Crystal, Space group, System, Theory, Lowest optical-branch frequency at the BZ center (negative for an imaginary mode) [cm⁻¹]
Pb2HfGeN4, Cm, -, DFT-PBEsol, 54.58
Fe2Al3Ga, C2, "+1% biaxial strain in the (001) plane, other dimensions held", CHGNet 0.3.0 (machine-learned potential), 46.12